DFT results

1. V3GaC2 [P63/mmc], (20-21) surface: DFT (PBEsol) surface energy σ 2.35 J m⁻²
2. 1:2 ordered perovskite Ba3CoNb2O9, neutral missing O atom, O-rich conditions: r2SCAN+U formation energy E_f 5.97 eV
3. Mn4Al3 [No. 139], NSP calculation: r2SCAN meta-GGA ΔEf 0.03 eV/atom
4. ScPtAl2 [Cmcm]: r2SCAN meta-GGA G 65 GPa, Young's modulus 166 GPa
5. LaScCu2Si2 [P-3m1], (01-13) surface: r2SCAN meta-GGA workfunction 3.32 eV
6. TiGa4C4 [P-3m1], (0001) surface: DFT (PBEsol) surface energy σ 0.50 J m⁻²
7. CdIn2GeN4 [No. 121]: r2SCAN meta-GGA ρ 6.82 g/cm³, energy above the convex hull of competing phases 13 meV atom⁻¹, atomization energy per atom 3.69 eV/atom
8. BaLaCuTe3 [No. 62]: r2SCAN meta-GGA calculated energy band gap 1.05 eV
9. NaCa8SmTi10Si10O50 [No. 1]: r2SCAN+U atomic volume 11.5 A^3/atom
10. orthoferrite SmFeO3 [Pnma]: r2SCAN+U (remark: 4f moments left out) maximum local moment m_max 3.93 μ_B, spontaneous magnetization 0.00 T, energy advantage of parallel spin alignment over the best alternative arrangement -218 meV per magnetic atom; vs experimental value: saturation magnetisation 0.0084 T (orthoferrite, weak net moment)
11. (10-12)-oriented Y2ScS3 surface [No. 164]: DFT (PBEsol) workfunction 2.64 eV
12. Ag2MoO4 [No. 2]: derived from HSE06, and from the study of doping limits (r2SCAN, against HSE06's band edges) separation of the n-type and p-type Fermi-level pinning energies 0.72 eV